Simulation summary

1. Mg3Nb15Sn2 in P-4m2, (102) surface: DFT-r2SCAN surface energy per unit area 1.9 J m⁻²
2. LiSr6Ca4Cr6O26 in P-3, double counting: following, bands: r2scan, kelvin: 600: r2SCAN+DMFT at 600 K, paramagnetic Eg (DMFT, paramagnetic) 0.0 eV, largest long-time local moment (z component, paramagnetic DMFT) 0.79 μB, largest unscreened (instantaneous) local moment along one axis within DMFT 1.72 μB
3. Sr5Ru3 in Pmmm: DFT-r2SCAN average volume per atom 34 Å3/atom
4. Ge2TcO6 in Pbcn: DFT-HSE06 average volume per atom 10 Å3/atom
5. Sn2NbTe6 in P63/mmc: r2SCAN+rVV10 average volume per atom 31 Å3/atom
6. Ag5AlS4 in P212121: r2SCAN+rVV10 density 5.80 g/cc, energy relative to competing phases 36 meV per atom, energy of cohesion 3.58 eV atom⁻¹
7. Ga3SbAs2 in I-4m2: r2SCAN+rVV10 average volume per atom 24 Å3/atom
8. Ru2WO6 in I41/amd: DFT-r2SCAN total magnetic moment per atom 0.0 Bohr magnetons per atom
9. Ir4OS7 in P2/m: r2SCAN+rVV10 computed bandgap 0.0 eV
10. cubic strontium fluoride: DFT-r2SCAN formation enthalpy -4.2 eV atom⁻¹ [measured: formation enthalpy = -1215 kJ/mol (298 K)]
11. AlSi3C3N in P3m1: DFT-HSE06 computed smallest direct gap 4.29 eV
12. LaCr4N4 in I4/m: DFT-r2SCAN largest atom-resolved magnetic moment 2.08 μB, saturation magnetisation μ_0M_s 0.00 T, magnitude of the spin polarization at the Fermi level 0.00 %, min(E_non-FM) − EFM -232.3 meV per magnetic atom
13. ZrRu2O7 in P21: r2SCAN+rVV10 formation enthalpy -1.8 eV atom⁻¹
14. TlAlTe2 in I-42d: DFT-HSE06 computed smallest direct gap 2.49 eV, computed band gap including spin-orbit coupling 1.92 eV
15. YTh2MnC3 in P4/mmm, (110) surface: DFT-r2SCAN surface energy per unit area 0.9 J m⁻²
16. CuBS2 in R3m: DFT-r2SCAN average volume per atom 13 Å3/atom
17. AlSi in Pmma: PET-MAD, harmonic, on a structure that the potential relaxed and DFT didn't lowest Γ-point optical phonon frequency from a machine-learned potential (negative if imaginary) 32 cm^-1, MLIP highest zone-center phonon frequency without the non-analytical correction 500 cm^-1, lowest cell-doubling zone-boundary phonon frequency (MLIP, imaginary modes shown as negative) 18 cm^-1, frequency of the most unstable phonon mode with a machine-learned interatomic potential (negative, or 0 if all modes are stable) 0 cm^-1, phonon ω_max (MLIP) 500 cm^-1, MLIP-predicted mean phonon wavenumber 271 cm^-1
18. Ba3Sn3Bi4 in R3m: DFT-r2SCAN computed bandgap 0.6 eV
19. Bi2Ge2O7 in Ima2, spin-paired calculation: DFT-r2SCAN formation enthalpy -1.6 eV atom⁻¹
20. Co4Ni4Pt in I4/mmm: DFT-r2SCAN bulk elastic modulus 224 GPa
21. Mn4Ir3Al4 in P4/mmm: DFT-r2SCAN average volume per atom 15 Å3/atom
22. Fe6In7GaO21 in P63/m, double counting: following, kelvin: 600: PBEsol+DMFT at 600 K, paramagnetic Eg (DMFT, paramagnetic) 2.7 eV, largest long-time local moment (z component, paramagnetic DMFT) 4.69 μB, largest unscreened (instantaneous) local moment along one axis within DMFT 4.71 μB
23. LuMgHf2O5N in P21: r2SCANh average volume per atom 12 Å3/atom
24. Y3WN5 in P21/m: DFT-r2SCAN formation enthalpy -1.5 eV atom⁻¹